We ran MACE-MPA-0 (machine-learned potential) on CSi9 (space group R3m, No. 160) (remark: without LO-TO splitting) and found that its top zone-centre optical mode is 627 cm⁻¹. When Ti4CN3 (space group Cmmm, No. 65) (-1% biaxial strain in the (001) plane) is calculated with LDA, the volume per atom is 9.1 A^3/atom.